DFT results

Task: estimate the HSE06 result for YbCdGe [P31m].
Answer: DOS near E_F (about ±0.4 eV) 0.094 states/eV per atom

Q: What does r2SCAN+D3(BJ)-ATM give for a neutral Ta monovacancy in Ga₄Zn₂Ta [I4/mmm] (28-atom supercell)?
A: The DOS near E_F (about ±0.4 eV) is 0.202 states/eV per atom.